Simulation summary

Crystal; Symmetry; Case; Method; Remark; Result
MnFe2Ga; Fm-3m; -; PBEsol+SOC; not the ground state; "average DOS within approximately ±0.2 eV of the Fermi level 0.432 states/eV per atom; highest spin moment of any atom 2.333 μ_B; largest orbital moment magnitude on any atom 0.009 μ_B"
WSnS₃Se; Imm2; (110) surface, 10.2 Å thick; r2SCAN; -; workfunction 5.57 eV